DFT results

| formula | symmetry | method | remark | highest zone-center phonon frequency [cm⁻¹] |
|---|---|---|---|---|
| magnesium lead tin sulfide (MgPb$_{3}$SnS$_{5}$) | R3m | MACE-MPA-0 (machine-learned potential) | without LO-TO splitting | 277 |